Simulation summary

Calculations on Cl4 Mo1 O1 Tl1 [C2] (+1.5% biaxial (100) strain at constant perpendicular cell length) with rVV10 yield a maximum local spin moment of 0.456 Bohr magnetons, a strain energy per atom of 1.900 meV/atom and a mean in-plane stress (negative in compression) of 0.806 GPa.
Calculations on barium manganese tungsten oxide (BaMnWO6) [P312] with PBEsol+U+SOC yield a maximum local spin moment of 3.033 Bohr magnetons and a max. abs. orbital moment on a single atom of 0.025 Bohr magnetons.
With PBE0, we obtain for cadmium manganese sulfide (Cd2MnS3) [P6_3mc] (+2% equibiaxial strain in (11-20)) (remark: not the ground state) a maximum local spin moment of 4.536 Bohr magnetons.
With HISS, we obtain for silver copper fluoride (AgCuF6) [P312] a maximum local spin moment of 1.328 Bohr magnetons.